Task: estimate the r2SCAN+D4 result for monoclinic C18H14N2S4 (P21/c) (+1% equibiaxial strain in (100)) (remark: doubtful).
Answer: mean electron effective mass 3.53 m_e